Computed values

1. Ag3In2Sn (space group P4/mmm), +1.5% uniaxial strain along [100]: DFT-PBEsol density of states within about 0.2 eV of the Fermi level 0.375 states/eV per atom, uniaxial stress, positive in tension 0.685 GPa